Simulation summary

Q: What does rev-vdW-DF2 give for neutral Vac_Hf (site 2 of 3) in trigonal Hf₃ZrS₆Se₂ (#156) (48-atom host supercell, chemical potentials taken from the elemental phases) (remark: doubtful: it includes the strain energy of another functional's geometry)?
A: The energy of formation is 7.31 eV.

Q: What does PBEsol+D3(BJ) give for neutral Oᵢ in tetragonal Rb₂HgC₄N₄ (#141) (44-atom host supercell, chemical potentials taken from the elemental phases) (remark: doubtful: it includes the strain energy of another functional's geometry)?
A: The energy of formation is 2.59 eV.

Q: What does HISS+SOC give for the (100) tetragonal YRh₂B₂C surface (#139) (film thickness 9.4 Å)?
A: The WF is 4.24 eV.

Q: What does PBEsol give for neutral Vac_Mo (site 5 of 5) in orthorhombic WMo₁₁ (#71) (tungsten-rich, 24 atoms/cell)?
A: The energy of formation is 3.26 eV.

Q: What does TM give for the (11-20) surface of NiAs-type CoSb (P63/mmc) (9.6 Å film)?
A: The calculated band gap is 0.00 eV.

Q: What does vdW-DF3-opt1 give for a slab model of the (11-20) surface of MgZnIn (around 9 Å in thickness) (remark: doubtful)?
A: The electronic DOS in a window of about ±0.2 eV centered on the Fermi energy is 0.489 states/eV per atom.

Q: What does GW (G₀W₀@r2SCAN) give for Ti_Al in tetragonal CuZn₂AlS₄ (#121) (sublattice concentration 1/5)?
A: The calculated largest energy gap near the Fermi level is 1.363 eV and the calculated highest occupied to lowest unoccupied eigenvalue gap is 1.363 eV.

Task: estimate the OFR2 result for a neutral Se vacancy (site 2 of 2) in Zn8S4Se3Te (Pmm2) (32-atom cell, from the pure elements) (remark: doubtful: it includes the strain energy of another functional's geometry).
Answer: energy of formation 3.69 eV